| crystal | space group | system | functional | remark | result |
|---|---|---|---|---|---|
| 4H-SiC | P63mc, no. 186 | Pt at an interstitial site, most favourable atomic arrangement for each defect charge | DFT-HSE06 | it may have changed its form; not checked against measurements | defect level E(+1/0) − Ev, (001) biaxial strain of +2% 0.821 eV |
| alpha-quartz SiO2 | P3221, no. 154 | O vacancy next to Si-site P, most favourable atomic arrangement for each defect charge | DFT-HSE06 | the supercell may bias an open shell's anisotropy; its two charges lie on unlike sites or axes; it may have changed its form; not checked against measurements | defect level E(+1/0) − Ev, (001) biaxial strain of +2% 5.082 eV |
| rhombohedral LaAlO3 | R-3c | interstitial H, in its lowest form at each charge | DFT-HSE06 | rough, as the host's stress is far from linear; it may have changed its form; not checked against measurements | defect level E(+1/-1) − Ev, (001) biaxial strain of +2% 4.198 eV; ε(+1/-1) − E_VBM for the lowest-energy orientation under [100] uniaxial stress at -1% strain 4.235 eV; ε(+1/-1) − E_VBM for the lowest-energy orientation under [100] uniaxial stress at +1% strain 4.242 eV |
| HfZrO4 | Pc, no. 7 | Hf-site W, atomically ordered alloy, global-minimum geometry for each charge state q | DFT-HSE06 | the supercell may bias an open shell's anisotropy; it may have changed its form; not checked against measurements | defect level E(+2/+1) − Ev, (001) biaxial strain of +2% 3.212 eV |